Task: estimate the r2SCAN-D4//ωB97X-D3(BJ) result for the gas-phase dissociative electron attachment e⁻ + HfF4(C2H4) → HfF4⁻ + C2H4 (remark: not checked against measurements).
Answer: thermodynamic energy threshold E_thr at 0 K -0.07 eV

Q: What does r2SCAN on r2SCAN+rVV10 geometries give for a surface Hf atom (bonded to 6 O, and to Cl of the adsorbate; 1.6 Å below the adsorbate-free surface's top heavy atom) beside intact adsorbed SiMe3Cl on hydroxylated monoclinic HfO2(-111), with 2.3 terminal OH and 2.3 bridging OH per nm² (coverage 0.76 per nm²) (remark: at best metastable, as a reacted form is lower)?
A: The ground-state q_Bader(Hf) is 2.65 e and the final-state Bader charge of Hf, including the core-hole charge is 2.79 e.

Task: estimate the r2SCAN result for NiSi [Pnma] (MnP-type structure, axes b < a < c, in biaxial tension in (001), equal strains in the plane, free along its normal).
Answer: ΔV/V0 at 14% biaxial strain 7.6 %

Q: What does r2SCAN+rVV10//rev-vdW-DF2 give for the surface reaction cyclo[C(CH2CH3)CH2CH2CH2CH2](ads) → cyclo[C(CH2CH3)CH2CH2CH2CH](ads) + H(ads) on IrAl(110) with mixed Al/Ir termination (remark: not checked against measurements)?
A: The surface reaction energy ΔE, each adsorbate in its own cell is -0.93 eV.

Q: What does r2SCAN-D4//ωB97X-D3(BJ) give for the gas-phase dissociative electron attachment e⁻ + MoCp2Br2 → MoCpBr2 + Cp⁻ (remark: not checked against measurements)?
A: The thermodynamic energy threshold E_thr at 0 K is 0.70 eV.

Task: estimate the r2SCAN+rVV10 result for a short-circuited V(001)/BaTiO3(001)/V(001) capacitor with a tetragonal P4mm film (16 cation planes thick, ending in TiO2 below and BaO above, bcc V strained to fit the film, abrupt single-domain model, polarized away from the top interface, reached by spontaneous reversal from the opposite polarity, planes counted from the interface that the polarization points away from) (remark: not checked against measurements; the electrode is strained by up to 5.9%).
Answer: out-of-plane polar cation–anion displacement in cation layer 7 0.14 angstrom, out-of-plane polar cation–anion displacement in cation layer 8 0.16 angstrom, out-of-plane polar cation–anion displacement in cation layer 9 0.13 angstrom, out-of-plane polar cation–anion displacement in cation layer 10 0.14 angstrom, out-of-plane polar cation–anion displacement in cation layer 11 0.12 angstrom and out-of-plane polar cation–anion displacement in cation layer 12 0.13 angstrom

Q: What does r2SCAN give for an O atom (bonded to 3 In at 2.01 to 2.15 Å) in amorphous In-Ga-Zn-O (In:Ga:Zn = 2:1:2) (pristine structure from quench run 4) (remark: such values missed their lab check; a learned potential made the glass)?
A: The C_Q(¹⁷O) is 4.63 MHz and the electric-field-gradient (EFG) asymmetry η is 0.49.

Q: What does r2SCAN-D4//ωB97X-D3(BJ) give for the gas-phase dissociative ionization e⁻ + BH2(vinyl) → BH(vinyl)⁺ + H + 2 e⁻ (remark: not checked against measurements)?
A: The thermodynamic energy threshold E_thr at 0 K is 11.29 eV.

Q: What does r2SCAN give for a P_C-F_i pair in 4H-SiC (4H structure, charge state 0, at the carbon site coordinated by 4 silicon atoms at 1.88 to 1.90 Å) (remark: such values missed their lab check; the frozen core may make Si's shifts 10 to 20% too large)?
A: The Si 2p XPS binding energy shift from the pristine host (initial-state approximation, one atom 1.8 Å away from the defect center) is 0.12 eV, the initial-state Si 2p BE shift vs. the perfect crystal (avg. of 2 atoms, 2.2 Å from defect center) is 0.06 eV, the initial-state Si 2p BE shift vs. the perfect crystal (avg. of 2 atoms, 2.7 Å from defect center) is 0.21 eV, the Si 2p XPS binding energy shift from the pristine host (initial-state approximation, one atom 3.0 Å away from the defect center) is 0.10 eV, the Si 2p XPS binding energy shift from the pristine host (initial-state approximation, one atom 3.2 Å away from the defect center) is -0.07 eV and the Si 2p XPS binding energy shift from the pristine host (initial-state approximation, one atom 4.3 Å away from the defect center) is -0.26 eV.

Q: What does HSE06 give for an O vacancy near the SiO2/Si0.75Ge0.25(110) interface, with Si0.75Ge0.25 strained to Si (5.5 Å from interface 2 in a-SiO2, coordinated by 2 Si) (remark: one site in one model; one charge is only metastable; not converged with the cell's size; this method missed its lab check; includes rebonding)?
A: The ΔQ = (Σ mi ΔR_i²)^½ between charge states +2 and 0 is 15.3 amu^½ Å.

Q: What does PBE0-D3(BJ) give for the gas-phase reaction Cu(hfac)2(C2H4) → Cu(hfac)2 + C2H4 (hfac: hexafluoroacetylacetonato) (remark: a ligand is only loosely held)?
A: The r(Cu-C), leaving ligand, reactant geometry is 2.869 angstrom, the total WMBO to the leaving ligand is 0.06, the sum of Bader atomic charges over the leaving ligand in the reactant is 0.05 e and the electronic dissociation energy to unrelaxed fragments is 35 kJ/mol.

Q: What does HSE06-D3(BJ)//r2SCAN+rVV10 give for the ligand transfer F* + Hhfac → hfac* + HF, which hands hfac to a top Ga atom (originally bonded to 3 F and 2 O) on (010) surface of fluorinated β-Ga2O3, 11.6 F atoms/nm² (surface area of 1.37 nm² per cell) (remark: r2SCAN+rVV10 missed its lab check on barriers; a lower path may exist; the surface is metastable, as it has a lower form)?
A: The activation energy from the adsorbed state is 0.76 eV, the transition-state energy relative to the separated reactants is -0.50 eV, the reverse activation energy from the adsorbed products is 0.65 eV and the highest overall barrier between any state and a later state, with the desorption step counted is 0.79 eV.

Q: What does r2SCAN+rVV10 give for zinc blende GaN with Zn on 4.17% of the cation sites and Nb on 2.08% of the cation sites (stress-free, one quasi-random Ga45Zn2NbN48 cell) (remark: not checked against measurements)?
A: The ΔE vs. wurtzite (B4) is 23.2 meV per formula unit.

Q: What does r2SCAN give for the (11-20) PSF in AlN [P63mc] (displacement vector 1/2[1-101]) (remark: not checked against measurements)?
A: The planar fault energy is 1136 mJ/m².

Q: What does scalar-relativistic PBE0 give for an isolated pair of neutral C and Ca atoms (lowest electronic state found, head-on collision, by centre-of-mass energy) (remark: not checked against measurements)?
A: The turning-point distance for a collision energy of 1000 eV is 0.3209 angstrom and the turning-point distance for a collision energy of 3000 eV is 0.1922 angstrom.

Task: estimate the r2SCAN result for oxygen vacancy in amorphous indium–gallium–zinc oxide (In:Ga:Zn atomic ratio 3:1:1) (168-atom model no. 2) (remark: a learned potential made the glass; not checked against measurements).
Answer: mean energy over all O sites relative to the most stable form found, charge +2, each only locally relaxed 1.74 eV and standard deviation of the energy over all O sites at charge +2, each only locally relaxed 0.84 eV

Task: estimate the HSE06-D3//r2SCAN+rVV10 result for SiMe4 adsorbed on Si0.5Ge0.5(100)-(2×1), with one H on each dimer atom (molecularly adsorbed at 0.82 per nm²) (remark: not checked against measurements; one random arrangement of the alloy).
Answer: energy of adsorption, negative when adsorption is favorable -0.42 eV

Q: What does r2SCAN give for an In atom (bonded to 6 O at 2.06 to 2.42 Å) in low-density amorphous structure of InGaZnO4 at 5.53 grams per cubic centimetre (pristine structure from quench run 7) (remark: such values missed their lab check, which had only other elements; a learned potential made the glass)?
A: The ¹¹⁵In quadrupole coupling C_Q (eQV_zz/h) is -227 MHz and the electric-field-gradient (EFG) asymmetry η is 0.58.

Task: estimate the r2SCAN+rVV10 result for single tungsten adatom on suspended monolayer MoSe2 (1H polytype) without defects (adsorbed state, relaxed).
Answer: net Bader charge of W 0.54 e, Hirshfeld spin moment of W 3.92 μB, total spin magnetic moment 6 μB, minimum W–Se distance 2.50 angstrom and minimum W–Mo distance 3.14 angstrom

Q: What does HSE06 + Boltzmann transport with a constant relaxation time give for Lu2Ni2In [Cmmm] (r2SCAN-optimized geometry with lattice parameters c < a < b) (remark: the same calculation in r2SCAN missed its lab check on Hall coefficients for a constant mean free path; a component's sign depends on the scattering that is assumed; so anisotropic that a polycrystal's value can lie far from the mean)?
A: The ordinary RH (B ∥ a, B → 0, 295 K) is -3.77 ×10⁻¹⁰ m³/C, the weak-field ordinary Hall coefficient at 295 K with the magnetic field along the b axis is -0.684 ×10⁻¹⁰ m³/C, the 295 K low-field ordinary Hall coefficient (B along c, electrons negative, holes positive) is -0.924 ×10⁻¹⁰ m³/C and the direction-averaged ordinary low-field Hall coefficient RH at 295 K (negative for electrons) is -1.79 ×10⁻¹⁰ m³/C.

Task: estimate the ωB97M-V//PBE0-D3(BJ) result for the gas-phase reaction ZrEt(OMe)3 → ZrH(OMe)3 + C2H4 (remark: not checked against measurements).
Answer: reaction enthalpy ΔHr at T = 298 K 113.7 kJ/mol, Gibbs free energy of reaction at 298 K and 1 bar 72 kJ/mol, Gibbs free energy of reaction at 500 K and 1 bar 41 kJ/mol and Gibbs free energy of reaction at 700 K and 1 bar 11 kJ/mol

Task: estimate the r2SCAN+rVV10 in VASP result for WCl6 adsorbate on the clean (111) surface of iridium (molecularly adsorbed at 0.98 per nm²) (remark: this method missed its lab check; at best metastable, as a reacted form is lower in r2SCAN+rVV10).
Answer: energy of adsorption, negative when adsorption is favorable -3.11 eV

Task: estimate the PBEsol result for hydrogen in place of oxygen in a stack of (010)-oriented monoclinic HfO2 between (110)-oriented molybdenum electrodes with 5.6 additional oxygen atoms per square nanometer (distance to the outermost electrode plane 1.8 Å, interface 1, neighbours: 2 Hf, 1 Mo, sheet density 9.4×10¹³ cm⁻²) (remark: one site in one model; only its sign was checked against measurements).
Answer: ΔSBH for electrons (positive = increase in effective work function) -0.08 eV

Q: What does harmonic transition-state theory on RPBE//rev-vdW-DF2 give for the reaction Rh(EtCp)(chd)* + O* → Rh(cyclo[C(CHCH3)CHCHCHCH])(chd)* + OH* on Rh(211) (chd: 1,3-cyclohexadiene)?
A: The log10 of the forward rate constant in site⁻¹ s⁻¹ at 200 °C and unit coverages is -8.2, the log10 of the forward rate constant in site⁻¹ s⁻¹ at 300 °C and unit coverages is -4.4, the log10 of the forward rate constant in site⁻¹ s⁻¹ at 400 °C and unit coverages is -1.7 and the log10(k_rev/s⁻¹) at 300 °C, per site at unit coverages is -15.9.